Simulation summary

Compound  Symmetry  System  Theory  Remark  Result  observed
PtCuAl2  P3m1  -  DFT-PBE  -  near-Fermi-level density of states (DOS, window half-width ≈ 0.2 eV) 0.349 states/eV per atom  -
B2 IrAl  -  at 5 GPa  MS2  doubtful  near-Fermi-level density of states (DOS, window half-width ≈ 0.2 eV) 0.232 states/eV per atom  -
LaRhSi3  I4mm  -  DFT-PBE  -  near-Fermi-level density of states (DOS, window half-width ≈ 0.2 eV) 0.361 states/eV per atom  -
TiMoN2  P-6m2  on the lattice of HfMoN2  DFT-PBEsol  -  near-Fermi-level density of states (DOS, window half-width ≈ 0.2 eV) 0.677 states/eV per atom; mean Fermi velocity ⟨vF⟩ 2.387 10⁵ m/s; ħω_p (directional average) 3.518 eV; in-plane Drude plasma frequency 3.721 eV; c-axis unscreened plasma energy 3.073 eV; direction-averaged resistivity scaling figure of merit (ρ0λ) 10.05 10⁻¹⁶ Ω m²  -
ZrPt3  P63/mmc  on the lattice of ZrNi3  DFT-PBEsol  doubtful  near-Fermi-level density of states (DOS, window half-width ≈ 0.2 eV) 0.098 states/eV per atom  -
AgCuAl  F-43m  -  DFT (LDA)  -  near-Fermi-level density of states (DOS, window half-width ≈ 0.2 eV) 0.377 states/eV per atom; mean Fermi velocity ⟨vF⟩ 11.59 10⁵ m/s  -
RuIrCuAg  P4mm  -  DFT-PBE  -  near-Fermi-level density of states (DOS, window half-width ≈ 0.2 eV) 0.652 states/eV per atom  -
NbC  Cmcm  on the lattice of NbB  DFT-PBE  -  near-Fermi-level density of states (DOS, window half-width ≈ 0.2 eV) 0.563 states/eV per atom; mean Fermi velocity ⟨vF⟩ 5.629 10⁵ m/s  -
rock-salt ScN  Fm-3m  +1.6% uniaxial strain along [110]  PW91  -  near-Fermi-level density of states (DOS, window half-width ≈ 0.2 eV) 0.019 states/eV per atom; E_strain 3.189 meV atom⁻¹; σ (uniaxial, tension positive) 5.760 GPa  -
Ag2In3  P-3m1  -  DFT-PBEsol  -  near-Fermi-level density of states (DOS, window half-width ≈ 0.2 eV) 0.388 states/eV per atom; ħω_p (directional average) 7.524 eV; in-plane Drude plasma frequency 7.345 eV; c-axis unscreened plasma energy 7.870 eV; direction-averaged resistivity scaling figure of merit (ρ0λ) 10.51 10⁻¹⁶ Ω m²; (ρλ)_ab 11.07 10⁻¹⁶ Ω m²  -
rutile-type PdF2  -  -  LAK  -  near-Fermi-level density of states (DOS, window half-width ≈ 0.2 eV) 0.798 states/eV per atom  -
Os  P63/mmc  -  DFT-r2SCAN  -  near-Fermi-level density of states (DOS, window half-width ≈ 0.2 eV) 0.561 states/eV per atom; mean Fermi velocity ⟨vF⟩ 8.155 10⁵ m/s  -
PtCuAl4  I422  -  DFT-PBEsol  doubtful  near-Fermi-level density of states (DOS, window half-width ≈ 0.2 eV) 0.397 states/eV per atom  -
CrB-type NbB  -  +1% uniaxial strain along [010]  DFT-r2SCAN  -  near-Fermi-level density of states (DOS, window half-width ≈ 0.2 eV) 0.234 states/eV per atom; mean Fermi velocity ⟨vF⟩ 6.076 10⁵ m/s; ħω_p (directional average) 4.879 eV; direction-averaged resistivity scaling figure of merit (ρ0λ) 14.26 10⁻¹⁶ Ω m²; E_strain 1.705 meV atom⁻¹; σ (uniaxial, tension positive) 4.718 GPa  -
C11b Ti2Pd  -  -  LDA (VWN)  -  near-Fermi-level density of states (DOS, window half-width ≈ 0.2 eV) 0.631 states/eV per atom; mean Fermi velocity ⟨vF⟩ 4.174 10⁵ m/s  -
B2 LuAu  Pm-3m  -  DFT-r2SCAN  -  near-Fermi-level density of states (DOS, window half-width ≈ 0.2 eV) 0.454 states/eV per atom; mean Fermi velocity ⟨vF⟩ 7.897 10⁵ m/s  -
MoCoCu2  P4mm  on the lattice of TiCoCu2  DFT-PBE  -  near-Fermi-level density of states (DOS, window half-width ≈ 0.2 eV) 1.128 states/eV per atom; mean Fermi velocity ⟨vF⟩ 1.704 10⁵ m/s; maximum atom-resolved spin moment 0.000 μB  -
fcc Ir  Fm-3m  -  DFT-PBE  -  near-Fermi-level density of states (DOS, window half-width ≈ 0.2 eV) 0.966 states/eV per atom; mean Fermi velocity ⟨vF⟩ 7.551 10⁵ m/s; Voigt–Reuss–Hill shear modulus 219.4 GPa; isotropic Young's modulus in the Voigt–Reuss–Hill (VRH) scheme 544.4 GPa; elastic modulus C11 584.5 GPa; elastic modulus C12 232.1 GPa  shear modulus 220.6 GPa, Young's modulus 517 GPa, C11 580 GPa (fcc, 298 K), C12 242 GPa (fcc, 298 K)
hcp Hf  P63/mmc  at 1 GPa  DFT-PBEsol  -  near-Fermi-level density of states (DOS, window half-width ≈ 0.2 eV) 0.794 states/eV per atom; mean Fermi velocity ⟨vF⟩ 3.527 10⁵ m/s; ħω_p (directional average) 4.259 eV; in-plane Drude plasma frequency 4.168 eV; c-axis unscreened plasma energy 4.437 eV; direction-averaged resistivity scaling figure of merit (ρ0λ) 13.52 10⁻¹⁶ Ω m²  -
RuAlN2  P-4m2  -  optB88-vdW  -  near-Fermi-level density of states (DOS, window half-width ≈ 0.2 eV) 0.689 states/eV per atom; mean Fermi velocity ⟨vF⟩ 2.427 10⁵ m/s; electron spin polarization in an energy window around EF -55.56 %; maximum atom-resolved spin moment 0.375 μB  -
BaRh2P2  I4/mmm  -  DFT-PBE  -  near-Fermi-level density of states (DOS, window half-width ≈ 0.2 eV) 0.743 states/eV per atom  -
NiAl2  P-3m1  -  DFT-PBE  -  near-Fermi-level density of states (DOS, window half-width ≈ 0.2 eV) 0.420 states/eV per atom; mean Fermi velocity ⟨vF⟩ 5.743 10⁵ m/s  -
rock-salt YSe  Fm-3m  -  DFT-PBE  -  near-Fermi-level density of states (DOS, window half-width ≈ 0.2 eV) 0.516 states/eV per atom; mean Fermi velocity ⟨vF⟩ 8.149 10⁵ m/s; ħω_p (directional average) 6.316 eV; direction-averaged resistivity scaling figure of merit (ρ0λ) 10.82 10⁻¹⁶ Ω m²  -
fcc Au  -  at 6 GPa  vdW-DF-cx  -  near-Fermi-level density of states (DOS, window half-width ≈ 0.2 eV) 0.271 states/eV per atom; mean Fermi velocity ⟨vF⟩ 13.98 10⁵ m/s  -
LiAu3  Pm-3m  -  LAK  -  near-Fermi-level density of states (DOS, window half-width ≈ 0.2 eV) 0.308 states/eV per atom; mean Fermi velocity ⟨vF⟩ 9.347 10⁵ m/s  -
4H-Ag  P63/mmc  at 7.5 GPa  SCC-DFTB (tight binding)  -  near-Fermi-level density of states (DOS, window half-width ≈ 0.2 eV) 0.329 states/eV per atom; mean Fermi velocity ⟨vF⟩ 11.54 10⁵ m/s  -
alpha-MoB2  -  at 5 GPa  DFT-r2SCAN  -  near-Fermi-level density of states (DOS, window half-width ≈ 0.2 eV) 0.461 states/eV per atom; mean Fermi velocity ⟨vF⟩ 6.885 10⁵ m/s  -
TiSiN  I41md  -  optB88-vdW  -  near-Fermi-level density of states (DOS, window half-width ≈ 0.2 eV) 0.773 states/eV per atom  -
cubic Laves phase LaPt2  -  -  WC  -  near-Fermi-level density of states (DOS, window half-width ≈ 0.2 eV) 0.402 states/eV per atom  -
NiCu2Al  F-43m  -  DFT (LDA)  -  near-Fermi-level density of states (DOS, window half-width ≈ 0.2 eV) 0.377 states/eV per atom; mean Fermi velocity ⟨vF⟩ 8.496 10⁵ m/s  -
SnS  P42/mmc  -  DFT-r2SCAN  -  near-Fermi-level density of states (DOS, window half-width ≈ 0.2 eV) 0.502 states/eV per atom; mean Fermi velocity ⟨vF⟩ 4.767 10⁵ m/s  -
Ge2SiC  P-4m2  +3% biaxial strain in the (001) plane, other dimensions held  DFT-r2SCAN  -  near-Fermi-level density of states (DOS, window half-width ≈ 0.2 eV) 0.041 states/eV per atom; E_strain 22.07 meV atom⁻¹; average in-plane stress (tensile positive) 6.853 GPa  -